Simulation summary

* Zr5Ti7O24 (space group Pc): HSE06 theoretical band gap E_g 4.84 eV
* Ba5Ge2Br2 (space group Cmce): HSE06 theoretical band gap E_g 0.46 eV
* MnO2 (manganese dioxide) (space group P6_3mc): HSE06 theoretical band gap E_g 3.31 eV; vs lab value: MnO2 (β): band gap 0.26 eV (thermal gap from intrinsic conduction, intrinsic conductivity vs temperature)
* NbVO4 (space group P21/c): HSE06 theoretical band gap E_g 1.97 eV
* Cs3Na2VF9 (space group C2/m): HSE06 theoretical band gap E_g 3.37 eV
* RbCo(SO4)2 (space group P-1): r²SCAN+U theoretical band gap E_g 1.42 eV
* MnSnF6 (space group P312): HSE06 theoretical band gap E_g 4.21 eV
* LiNiMnO4 (space group Imma): HSE06 theoretical band gap E_g 2.01 eV